Task: estimate the r²SCAN+rVV10 result for a shorted Hf0.5Zr0.5O2-based FeCAP (Pca21 phase, (111) orientation) with Rh(111) electrodes (6 cation planes thick, ordered alloy, fcc Rh strained to fit the film, abrupt single-domain model, polarization counted from cubic fluorite, polarized from bottom to top, with one O vacancy in the outermost layer at the top interface, one per 45 Å², neutral cell) (remark: not checked against measurements).
Answer: energy of vacancy formation (uncorrected, O2 reservoir at 0 K) 3.64 eV, Bader electron transfer from the defect to the bottom electrode atoms 0.01 and Bader electron transfer ΔN (defect → top-electrode atoms) 0.82

Q: What does r²SCAN+rVV10 give for a short-circuited Mo(110)/Hf0.5Zr0.5O2(001)/Mo(110) capacitor with a polar Pca2_1 film (8 cation planes thick, ordered alloy, bcc Mo strained to fit the film, abrupt single-domain model, polarization counted from cubic fluorite, polarized from bottom to top, with one O vacancy between cation planes 1 and 2 from the bottom, on a site that is threefold in the bulk, one per 79 Å², neutral cell) (remark: not checked against measurements)?
A: The energy of vacancy formation (uncorrected, O2 reservoir at 0 K) is 5.96 eV, the Bader electron transfer from the defect to the bottom electrode atoms is 0.42 and the Bader electron transfer ΔN (defect → top-electrode atoms) is 0.03.

Task: estimate the r²SCAN+rVV10 result for an orthorhombic (Pca2_1) Hf0.5Zr0.5O2(001) ferroelectric capacitor with Ti-terminated TiN(111) electrodes at zero bias (8 cation planes thick, ordered alloy, rock-salt TiN strained to fit the film, abrupt single-domain model, polarization counted from cubic fluorite, polarized from bottom to top, with one O vacancy between cation planes 3 and 4 from the bottom, on a site that is threefold in the bulk, one per 79 Å², neutral cell) (remark: not checked against measurements; the film became distorted at an interface).
Answer: energy of vacancy formation (uncorrected, O2 reservoir at 0 K) 6.77 eV, Bader electron transfer from the defect to the bottom electrode atoms 0.00 and Bader electron transfer ΔN (defect → top-electrode atoms) -0.01

Task: estimate the spin-polarized r²SCAN+rVV10 on geometries relaxed without spin result for a short-circuited Ru(0001)/Hf0.5Zr0.5O2(111)/Ru(0001) capacitor with a polar Pca2_1 film (6 cation planes thick, ordered alloy, hcp Ru strained to fit the film, abrupt single-domain model, polarization counted from cubic fluorite, polarized from bottom to top, with one O vacancy just above cation plane 4 from the bottom (by its place in the cubic fluorite), on a site that is threefold in the bulk, one per 45 Å², neutral cell) (remark: not checked against measurements; an energy is sensitive to spin).
Answer: energy of vacancy formation (uncorrected, O2 reservoir at 0 K) 6.34 eV